Calculated properties

We ran r2SCAN+rVV10, against HSE06's band edges on interstitial Cu in Sb8Se9S3 (P-1) and found that its defect's donor level, below the conduction-band bottom is 0.35 eV, its defect's acceptor level, above the valence-band top is 1.14 eV and its defect's deepest level, from the nearer band edge is 0.35 eV.

When Tl on Zn's site in MgZn2Se3 (Cc) is calculated with r2SCAN, against HSE06's band edges, the defect's donor level, below the conduction-band bottom is 0.95 eV, the defect's acceptor level, above the valence-band top is 2.26 eV and the defect's deepest level, from the nearer band edge is 0.95 eV.